Relaxed structures from a DFT study of the reaction OH* + HCOOH → O2CH* + H2O (surface group's replacement) on hydroxylated hexagonal La2O3(0001), with 10.0 OH per nm²

They can include metastable forms and reference structures, such as a clean host or a free molecule. Learned potentials proposed many of the starting structures, and made any amorphous part.

A slab (CH14La36O62), relaxed in r2SCAN+rVV10 with the first 45 atoms held:
113
Lattice="11.7859 0 0 -5.893 10.2069 0 0 0 30" pbc="T T F"
O 1.963 1.134 6
O 5.892 1.134 6
O 9.82 1.134 6
O -0.001 4.536 6
O 3.927 4.536 6
O 7.856 4.536 6
O -1.966 7.938 6
O 1.963 7.938 6
O 5.892 7.938 6
La -0.001 2.267 6.603
La 3.928 2.267 6.603
La 7.856 2.267 6.603
La -1.965 5.67 6.603
La 1.963 5.67 6.603
La 5.892 5.67 6.603
La -3.93 9.072 6.603
La -0.001 9.072 6.603
La 3.928 9.072 6.603
O 3.926 0 8.106
O 7.855 0 8.106
O 11.784 0 8.106
O 1.962 3.402 8.106
O 5.891 3.402 8.106
O 9.82 3.402 8.106
O -0.002 6.805 8.106
O 3.926 6.805 8.106
O 7.855 6.805 8.106
La 1.96 1.131 9.585
La 5.888 1.131 9.585
La 9.817 1.131 9.585
La -0.005 4.533 9.585
La 3.924 4.533 9.585
La 7.853 4.533 9.585
La -1.969 7.936 9.585
La 1.96 7.936 9.585
La 5.888 7.936 9.585
O -0.004 2.265 10.241
O 3.924 2.265 10.241
O 7.853 2.265 10.241
O -1.968 5.668 10.241
O 1.96 5.668 10.241
O 5.889 5.668 10.241
O -3.933 9.07 10.241
O -0.004 9.07 10.241
O 3.924 9.07 10.241
O 5.887 1.039 12.023
O 1.891 1.156 12.039
O 9.902 1.167 12.048
O 5.874 7.955 11.957
O 3.965 4.567 12.095
O 7.786 4.557 12.062
O -1.898 7.88 12.098
O 1.94 7.921 12.147
O -0.015 4.568 12.289
La 3.901 2.217 12.681
La 7.869 2.222 12.678
La 2.041 5.636 12.741
La 5.902 5.784 12.72
La -3.932 9.051 12.746
La -0.016 9.071 12.683
La 3.982 9.107 12.729
La 0.005 2.259 12.791
La -2.097 5.655 12.77
O 5.882 2.792 14.187
O 7.703 7 14.15
O 2.429 3.205 14.316
O 9.196 3.273 14.341
O 4.038 7.356 14.348
O -5.588 9.809 14.319
O 3.687 0.218 14.385
O 8.131 0.255 14.421
H 5.836 3.674 14.649
O 1.729 5.826 15.106
O 0.002 8.687 15.074
O 5.762 5.174 15.202
O -1.683 5.89 15.185
O -0.14 2.294 15.316
La 5.897 0.821 15.701
La 1.903 1.235 15.66
La 5.926 7.803 15.717
La 8.006 4.718 15.772
La 9.58 1.426 15.935
La 3.639 4.574 15.89
La 2.116 8.002 15.874
La 0.003 4.553 16.057
La -1.876 7.892 16.206
O 4.122 2.242 16.657
O 7.335 2.556 16.74
O 4.606 9.552 16.85
O -3.7 9.529 17.119
O 7.694 6.647 17.164
O 3.872 6.678 17.213
O -1.922 3.656 17.346
O 0.182 6.866 17.263
O 1.776 10.013 17.301
O 1.791 3.562 17.389
H 4.096 2.146 17.614
H 7.436 2.342 17.673
H 4.143 9.34 17.668
O -1.09 10.015 17.84
H -4.024 9.1 17.917
H -2.07 10.025 17.894
H -3.783 6.794 18.069
H 3.896 6.71 18.174
H 0.209 7.096 18.199
H 1.446 9.918 18.2
H 1.871 3.423 18.335
H -2.092 3.767 18.285
H -0.76 9.42 18.593
O -2.284 7.569 18.893
C -1.466 7.738 19.834
O -0.427 8.441 19.78
H -1.679 7.221 20.79

A slab (CH12La36O61), relaxed in r2SCAN+rVV10 with the first 45 atoms held:
110
Lattice="11.7859 0 0 -5.893 10.2069 0 0 0 30" pbc="T T F"
O 1.963 1.134 6
O 5.892 1.134 6
O 9.82 1.134 6
O -0.001 4.536 6
O 3.927 4.536 6
O 7.856 4.536 6
O -1.966 7.938 6
O 1.963 7.938 6
O 5.892 7.938 6
La -0.001 2.267 6.603
La 3.928 2.267 6.603
La 7.856 2.267 6.603
La -1.965 5.67 6.603
La 1.963 5.67 6.603
La 5.892 5.67 6.603
La -3.93 9.072 6.603
La -0.001 9.072 6.603
La 3.928 9.072 6.603
O 3.926 0 8.106
O 7.855 0 8.106
O 11.784 0 8.106
O 1.962 3.402 8.106
O 5.891 3.402 8.106
O 9.82 3.402 8.106
O -0.002 6.805 8.106
O 3.926 6.805 8.106
O 7.855 6.805 8.106
La 1.96 1.131 9.585
La 5.888 1.131 9.585
La 9.817 1.131 9.585
La -0.005 4.533 9.585
La 3.924 4.533 9.585
La 7.853 4.533 9.585
La -1.969 7.936 9.585
La 1.96 7.936 9.585
La 5.888 7.936 9.585
O -0.004 2.265 10.241
O 3.924 2.265 10.241
O 7.853 2.265 10.241
O -1.968 5.668 10.241
O 1.96 5.668 10.241
O 5.889 5.668 10.241
O -3.933 9.07 10.241
O -0.004 9.07 10.241
O 3.924 9.07 10.241
O 5.891 1.045 12.022
O 1.896 1.172 12.044
O 9.883 1.167 12.037
O 5.897 7.927 11.962
O 3.996 4.572 12.078
O 7.803 4.578 12.088
O -1.945 7.904 12.136
O 1.905 7.886 12.121
O -0.012 4.561 12.259
La 3.914 2.226 12.686
La 7.872 2.225 12.664
La 2.049 5.631 12.748
La 5.888 5.775 12.724
La -0.006 9.067 12.663
La 3.964 9.085 12.738
La 0 2.24 12.807
La -2.054 5.64 12.76
La -4.001 9.11 12.755
O 5.931 2.811 14.183
O 5.768 9.88 14.184
O 9.276 3.22 14.311
O 2.549 3.281 14.308
O 4.025 7.153 14.287
O -4.018 7.293 14.344
O 8.102 0.169 14.402
O 3.658 0.269 14.459
H 5.905 3.676 14.668
O -0.064 8.682 15.029
O 1.639 5.886 15.116
O 5.932 5.208 15.233
O -1.744 5.826 15.164
O 0.057 2.362 15.342
La 5.918 0.812 15.692
La 9.812 1.337 15.723
La 5.861 7.802 15.735
La 3.702 4.728 15.794
La 2.121 1.442 15.88
La 8.086 4.582 15.883
La -2.115 7.979 15.914
La 2.02 8.036 15.909
La 0.002 4.632 16.163
O 7.602 2.312 16.718
O 4.399 2.493 16.656
O -4.213 9.352 16.677
O 4.247 9.417 16.829
O 1.942 3.684 17.346
O 7.908 6.577 17.289
O 3.849 6.66 17.253
O -0.033 6.925 17.302
O -1.806 3.544 17.381
O 1.402 9.852 17.47
H 7.634 1.823 17.552
H 4.172 2.407 17.588
H -4.245 9.365 17.639
H 3.855 9.298 17.7
O -1.474 9.867 17.702
H 0.681 9.549 18.036
H 2.105 3.376 18.242
H 7.895 6.627 18.248
H 3.837 6.7 18.213
H 9.637 3.361 18.258
H -0.041 7.078 18.251
O 2.836 1.025 18.517
C 3.761 0.202 18.643
H -1.843 10.112 19.672

A slab (CH12La36O61), relaxed in r2SCAN+rVV10 with the first 45 atoms held:
110
Lattice="11.7859 0 0 -5.893 10.2069 0 0 0 30" pbc="T T F"
O 1.963 1.134 6
O 5.892 1.134 6
O 9.82 1.134 6
O -0.001 4.536 6
O 3.927 4.536 6
O 7.856 4.536 6
O -1.966 7.938 6
O 1.963 7.938 6
O 5.892 7.938 6
La -0.001 2.267 6.603
La 3.928 2.267 6.603
La 7.856 2.267 6.603
La -1.965 5.67 6.603
La 1.963 5.67 6.603
La 5.892 5.67 6.603
La -3.93 9.072 6.603
La -0.001 9.072 6.603
La 3.928 9.072 6.603
O 3.926 0 8.106
O 7.855 0 8.106
O 11.784 0 8.106
O 1.962 3.402 8.106
O 5.891 3.402 8.106
O 9.82 3.402 8.106
O -0.002 6.805 8.106
O 3.926 6.805 8.106
O 7.855 6.805 8.106
La 1.96 1.131 9.585
La 5.888 1.131 9.585
La 9.817 1.131 9.585
La -0.005 4.533 9.585
La 3.924 4.533 9.585
La 7.853 4.533 9.585
La -1.969 7.936 9.585
La 1.96 7.936 9.585
La 5.888 7.936 9.585
O -0.004 2.265 10.241
O 3.924 2.265 10.241
O 7.853 2.265 10.241
O -1.968 5.668 10.241
O 1.96 5.668 10.241
O 5.889 5.668 10.241
O -3.933 9.07 10.241
O -0.004 9.07 10.241
O 3.924 9.07 10.241
O 5.878 1.051 12.01
O 1.896 1.161 12.041
O 9.889 1.175 12.039
O 5.886 7.925 11.961
O 3.972 4.574 12.101
O 7.782 4.578 12.08
O -1.908 7.888 12.13
O 1.931 7.906 12.134
O -0.003 4.552 12.256
La 3.904 2.219 12.677
La 7.86 2.221 12.683
La -2.056 5.632 12.737
La 2.035 5.642 12.75
La 5.885 5.775 12.725
La -3.97 9.085 12.745
La 0.004 9.082 12.667
La 3.992 9.112 12.748
La -0.005 2.232 12.818
O 5.864 2.786 14.189
O 6.003 9.859 14.183
O 2.477 3.208 14.317
O 9.195 3.267 14.341
O -4.013 7.158 14.32
O 4.011 7.292 14.335
O 3.652 0.166 14.436
O 8.108 0.282 14.391
H 5.873 3.648 14.677
O 0.03 8.715 15.037
O 1.707 5.827 15.139
O -1.649 5.88 15.103
O 5.836 5.208 15.221
O -0.099 2.336 15.356
La 1.952 1.333 15.744
La 5.896 7.829 15.736
La 5.904 0.823 15.752
La 8.06 4.745 15.786
La 9.592 1.429 15.896
La 3.67 4.615 15.851
La -2.029 8.003 15.886
La 2.086 8.004 15.902
La -0.014 4.612 16.153
O 4.148 2.297 16.672
O 7.367 2.568 16.712
O -4.112 9.364 16.786
O 4.433 9.48 16.79
O 3.869 6.638 17.243
O -3.836 6.642 17.309
O 0.031 6.9 17.273
O 1.785 10.001 17.311
O -1.921 3.644 17.375
O 1.815 3.579 17.381
H 4.373 2.209 17.609
H 3.919 9.381 17.599
H 7.277 2.39 17.655
H -4.018 9.064 17.694
O -1.341 9.643 17.723
H 7.295 0.051 18.156
H 3.888 6.701 18.201
H -0.009 7.179 18.191
H 2.124 3.393 18.27
H 9.578 3.623 18.291
H -3.787 6.59 18.267
C 4.875 0.046 18.783
O 5.556 1.087 18.835
H -1.382 9.813 19.735

A slab (CH12La36O61), relaxed in r2SCAN+rVV10 with the first 45 atoms held:
110
Lattice="11.7859 0 0 -5.893 10.2069 0 0 0 30" pbc="T T F"
O 1.963 1.134 6
O 5.891 1.134 6
O 9.82 1.134 6
O -0.001 4.536 6
O 3.927 4.536 6
O 7.856 4.536 6
O -1.966 7.938 6
O 1.963 7.938 6
O 5.891 7.938 6
La -0.001 2.267 6.603
La 3.928 2.267 6.603
La 7.856 2.267 6.603
La -1.965 5.67 6.603
La 1.963 5.67 6.603
La 5.892 5.67 6.603
La -3.93 9.072 6.603
La -0.001 9.072 6.603
La 3.928 9.072 6.603
O 3.926 0 8.106
O 7.855 0 8.106
O 11.784 0 8.106
O 1.962 3.402 8.106
O 5.891 3.402 8.106
O 9.82 3.402 8.106
O -0.002 6.805 8.106
O 3.926 6.805 8.106
O 7.855 6.805 8.106
La 1.96 1.131 9.585
La 5.888 1.131 9.585
La 9.817 1.131 9.585
La -0.005 4.533 9.585
La 3.924 4.533 9.585
La 7.853 4.533 9.585
La -1.969 7.936 9.585
La 1.96 7.936 9.585
La 5.888 7.936 9.585
O -0.004 2.265 10.241
O 3.924 2.265 10.241
O 7.853 2.265 10.241
O -1.968 5.668 10.241
O 1.96 5.668 10.241
O 5.889 5.668 10.241
O -3.933 9.07 10.241
O -0.004 9.07 10.241
O 3.924 9.07 10.241
O 5.88 1.042 12.018
O 1.897 1.161 12.041
O 9.89 1.171 12.041
O 5.881 7.937 11.957
O 3.972 4.57 12.097
O 7.781 4.572 12.077
O -1.908 7.884 12.112
O 1.935 7.911 12.136
O -0.004 4.564 12.284
La 3.906 2.22 12.675
La 7.862 2.224 12.677
La -2.074 5.643 12.75
La 5.889 5.785 12.727
La -3.959 9.07 12.747
La -0.005 9.07 12.674
La 3.994 9.108 12.746
La -0.004 2.24 12.797
La 2.047 5.645 12.752
O 5.874 2.783 14.194
O 6.051 9.851 14.22
O 2.468 3.205 14.321
O 9.214 3.266 14.33
O -4.053 7.107 14.256
O 4.017 7.315 14.337
O 3.667 0.167 14.416
O 8.101 0.278 14.404
H 5.852 3.663 14.658
O 1.721 5.821 15.136
O -1.684 5.89 15.132
O 0.02 8.685 15.056
O 5.799 5.183 15.204
O -0.109 2.314 15.33
La 5.907 0.809 15.707
La 1.934 1.284 15.694
La 5.918 7.814 15.744
La 8.03 4.724 15.779
La 9.603 1.423 15.883
La 3.66 4.584 15.884
La 2.108 7.995 15.907
La -1.992 7.967 16.012
La -0.017 4.586 16.082
O 4.154 2.26 16.672
O 7.362 2.541 16.719
O -4.065 9.363 16.832
O 4.401 9.461 16.775
O 3.865 6.623 17.248
O 7.801 6.571 17.252
O 0.064 6.875 17.269
O 1.753 10.006 17.344
O 1.797 3.542 17.374
O -1.913 3.624 17.355
H 4.117 2.074 17.615
H 7.486 2.303 17.643
H 3.929 9.375 17.611
H -3.975 9.075 17.746
O -1.085 9.977 17.831
H -3.739 6.84 18.142
H 1.176 9.953 18.112
H 3.922 6.694 18.204
H -0.092 6.98 18.212
H 1.927 3.437 18.319
H 9.628 3.7 18.28
O -2.166 8.256 18.739
C -1.538 9.329 18.817
H -1.357 9.761 19.823
